Task: estimate the optPBE-vdW result for a neutral Ba vacancy (VBa) in BaCu$_{2}$Al$_{3}$ (No. 63) (relative to the pure elements, supercell of 24 atoms) (remark: doubtful: it includes the strain energy of another functional's geometry).
Answer: defect formation energy 1.98 eV

Task: estimate the SOGGA11 result for a neutral Cs vacancy (VCs) in Cs$_{2}$TaOCl$_{5}$ (No. 107) (relative to the pure elements, supercell of 36 atoms) (remark: doubtful: it includes the strain energy of another functional's geometry).
Answer: defect formation energy 4.45 eV

Task: estimate the r2SCAN+D3(BJ)-ATM result for a neutral Mg vacancy (VMg) in MgRh$_{4}$Zn$_{2}$In (No. 123) (relative to the pure elements, supercell of 32 atoms).
Answer: defect formation energy 3.43 eV

Task: estimate the HSE06+D3(BJ) result for a neutral Se vacancy (VSe) (site 3 of 5) in TaSn$_{2}$SSe$_{5}$ (No. 8) (relative to the pure elements, supercell of 27 atoms) (remark: doubtful: it includes the strain energy of another functional's geometry).
Answer: defect formation energy 1.78 eV

Q: What does N12 give for a neutral Rh vacancy in TaRhCu4 (F-43m) (24-atom cell, from the pure elements) (remark: doubtful: it includes the strain energy of another functional's geometry)?
A: The defect formation energy is 3.92 eV.

Task: estimate the HSE06 result for a neutral Ti-on-In antisite in Ti3In (Pm-3n) (32-atom cell, In-rich) (remark: doubtful: it includes the strain energy of another functional's geometry).
Answer: defect formation energy 0.77 eV

Task: estimate the PET-OMat-S (machine-learned potential) result for a neutral B interstitial in Ti3GaN2 (P63/mmc) (48-atom cell, from the pure elements).
Answer: defect formation energy 1.36 eV

Q: What does vdW-DF2 give for a neutral Sb-on-As antisite (next to 2 Al and 2 Ga) in Ga5AlAs2Sb4 (Cm) (36-atom cell, from the pure elements) (remark: doubtful: it includes the strain energy of another functional's geometry)?
A: The defect formation energy is 0.84 eV.

Task: estimate the r2SCAN result for neutral antisite Te on the Sn sublattice (TeSn) (site 1 of 2) in PbSn$_{2}$HgTe$_{4}$ (No. 10) (relative to the pure elements, supercell of 32 atoms).
Answer: defect formation energy 0.79 eV

Q: What does r2SCAN+rVV10 give for a neutral Te-on-W antisite in WMoSe3Te (P-6m2) (48-atom cell, from the pure elements)?
A: The defect formation energy is 5.09 eV.

Task: estimate the r2SCAN+SOC result for a neutral Zr vacancy (VZr) (next to 3 C and 3 N) in Hf$_{2}$Zr$_{3}$C$_{2}$N$_{3}$ (No. 8) (relative to the pure elements, supercell of 30 atoms) (remark: doubtful: it includes the strain energy of another functional's geometry).
Answer: defect formation energy 5.37 eV

Q: What does HSE06 give for a neutral Au vacancy (VAu) in TiNi$_{4}$Au (No. 216) (relative to the pure elements, supercell of 24 atoms) (remark: doubtful: it includes the strain energy of another functional's geometry)?
A: The defect formation energy is 2.59 eV.

Q: What does HSE06 give for neutral antisite Zr on the Zn sublattice (ZrZn) (next to 4 Al, 4 Zn and 4 Zr) in Zr$_{2}$Zn$_{3}$Al$_{3}$ (No. 47) (relative to the pure elements, supercell of 32 atoms) (remark: doubtful: it includes the strain energy of another functional's geometry)?
A: The defect formation energy is 1.55 eV.

Task: estimate the vdW-DF-C09 result for a neutral native Rh interstitial (Rh$_{i}$) in Ba$_{8}$RhPtAg$_{2}$ (No. 10) (relative to the pure elements, supercell of 24 atoms) (remark: doubtful: it includes the strain energy of another functional's geometry).
Answer: defect formation energy 0.47 eV

Q: What does HSE06 give for a neutral In vacancy (VIn) (site 2 of 3) in In$_{6}$AlSb$_{7}$ (No. 44) (relative to the pure elements, supercell of 28 atoms) (remark: doubtful: it includes the strain energy of another functional's geometry)?
A: The defect formation energy is 3.32 eV.

Q: What does MACE-MPA-0 (machine-learned potential) give for a neutral In vacancy (VIn) (site 1 of 4) in In$_{2}$GaP$_{2}$As (No. 8) (relative to the pure elements, supercell of 36 atoms)?
A: The defect formation energy is 2.57 eV.

Task: estimate the r2SCAN+SOC result for neutral antisite Ba on the Mg sublattice (BaMg) in BaMgGa$_{3}$ (No. 119) (relative to the pure elements, supercell of 25 atoms) (remark: doubtful: it includes the strain energy of another functional's geometry).
Answer: defect formation energy 1.65 eV

Task: estimate the vdW-DF2 result for a neutral Ag vacancy (VAg) in La$_{2}$NiAg (No. 11) (relative to the pure elements, supercell of 32 atoms) (remark: doubtful: it includes the strain energy of another functional's geometry).
Answer: defect formation energy 0.83 eV

Task: estimate the r2SCAN result for a neutral interstitial C atom (C$_{i}$) in Mo$_{2}$Cr$_{3}$Fe (No. 166) (relative to the pure elements, supercell of 24 atoms) (remark: doubtful: it includes the strain energy of another functional's geometry).
Answer: defect formation energy 0.95 eV

Task: estimate the PET-OMat-S (machine-learned potential) result for a neutral native N interstitial (N$_{i}$) in ordered In$_{0.5}$Al$_{0.5}$N (No. 31) (relative to the pure elements, supercell of 32 atoms).
Answer: defect formation energy 3.83 eV

Task: estimate the r2SCAN result for a neutral Mn vacancy (VMn) (site 4 of 4) in TiTa$_{3}$Mn$_{8}$ (No. 156) (relative to the pure elements, supercell of 36 atoms) (remark: doubtful: the cell isn't fully relaxed).
Answer: defect formation energy 2.12 eV

Q: What does vdW-DF-C09 give for a neutral Au vacancy (site 2 of 4) in Au8Cu4Bi (C2/m) (26-atom cell, from the pure elements) (remark: doubtful: it includes the strain energy of another functional's geometry)?
A: The defect formation energy is 1.41 eV.

Q: What does GAM give for a neutral interstitial O atom (O$_{i}$) in La$_{2}$Ir$_{4}$Sn$_{3}$Sb (No. 115) (relative to the pure elements, supercell of 30 atoms) (remark: doubtful: it includes the strain energy of another functional's geometry)?
A: The defect formation energy is -1.54 eV.

Task: estimate the PET-OMAD-S (machine-learned potential) result for a neutral Ag vacancy in CaAg2Zn2 (I4/mmm) (25-atom cell, from the pure elements).
Answer: defect formation energy 0.69 eV

Task: estimate the HSE06 result for a neutral Sr vacancy in SrNiO3 (Pm-3m) (40-atom cell, from the pure elements) (remark: doubtful: it includes the strain energy of another functional's geometry).
Answer: defect formation energy 10.73 eV

Q: What does MACE-MPA-0+D3(BJ) (machine-learned potential) give for a neutral K vacancy (VK) in potassium bismuth sulfide (KBiS$_{2}$) (No. 164) (relative to the pure elements, supercell of 36 atoms)?
A: The defect formation energy is 2.50 eV.

Task: estimate the r2SCAN result for neutral antisite Ag on the Ni sublattice (AgNi) in Ni$_{3}$AgIn$_{2}$ (No. 187) (relative to the pure elements, supercell of 36 atoms).
Answer: defect formation energy 0.46 eV

Q: What does r2SCAN give for a neutral Y vacancy (VY) in Y$_{2}$PdGe$_{2}$ (No. 127) (relative to the pure elements, supercell of 30 atoms)?
A: The defect formation energy is 3.21 eV.

Q: What does r2SCAN give for neutral antisite Ti on the Mo sublattice (TiMo) in Ti$_{4}$MoC$_{4}$N (No. 166) (relative to the pure elements, supercell of 40 atoms)?
A: The defect formation energy is -2.22 eV.

Task: estimate the SevenNet-l3i5 (machine-learned potential) result for a neutral interstitial Ne atom (Ne$_{i}$) in La$_{4}$BiAs$_{2}$ (No. 11) (relative to the pure elements, supercell of 28 atoms).
Answer: defect formation energy 0.75 eV

Q: What does r2SCAN+D3(BJ)-ATM give for a neutral Sc vacancy (VSc) (site 1 of 2) in Sc$_{2}$In$_{3}$GaN$_{6}$ (No. 6) (relative to the pure elements, supercell of 24 atoms)?
A: The defect formation energy is 9.77 eV.

Q: What does PET-OMat-S (machine-learned potential) give for a neutral Se vacancy (VSe) (site 1 of 2) in ordered W$_{0.25}$Mo$_{0.75}$Se$_{0.5}$Te$_{1.5}$ (No. 8) (relative to the pure elements, supercell of 24 atoms) (remark: doubtful: it includes the strain energy of another functional's geometry)?
A: The defect formation energy is 3.13 eV.